Simulation summary

Within r2SCAN+rVV10, a substrate-free HfO2 film 5 cation layers thick, cut parallel to the (101) plane of the tetragonal P42/nmc crystal (planes indexed using lattice constants 3.6, 3.6, 5.2 Å, after adsorption of 4 H2O on each face of the 45 Å² cell) (remark: not checked against measurements; it may have no barrier to the lower form; some molecules are loosely bound and turn easily; sensitive to the arrangement of H; only metastable; the k-mesh can miss a band edge) is found to have an electron affinity (E_vac − bulk EC), higher-E_vac face of 1.31 eV and an electron affinity from the bulk CBM at the surface with the lower vacuum level of 1.07 eV.
Within one-shot HSE06 on r2SCAN+rVV10 orbitals and geometries, a free-standing (011) slab of monoclinic (P21/c) ZrO2 with 8 cation layers (pristine surface) (remark: not checked against measurements; the k-mesh can miss a band edge) is found to have a χ (bulk CBM, two-surface average) of 1.71 eV.
a freestanding (010)-oriented antipolar Pbca Hf0.5Zr0.5O2 thin film with a thickness of 5 cation layers (clean slab, Hf and Zr on alternating planes, indexed to a 10.0 × 5.2 × 5.1 Å bulk cell) was studied in one-shot HSE06 on r2SCAN+rVV10 orbitals and geometries (remark: not checked against measurements; the k-mesh can miss a band edge), where its electron affinity (E_vac − bulk EC), higher-E_vac face equals 4.14 eV and its electron affinity from the bulk CBM at the surface with the lower vacuum level equals 3.26 eV.
free-standing TiO2 in the rutile structure (P42/mnm, (110) slab, thickness = 6 cation layers) (adsorbate-free (2 × 1) surface unit cell) was studied in one-shot HSE06 on r2SCAN+rVV10 orbitals and geometries (remark: not checked against measurements; one-shot gaps come out too wide in this compound; the k-mesh can miss a band edge), where its χ (bulk CBM, two-surface average) equals 4.33 eV.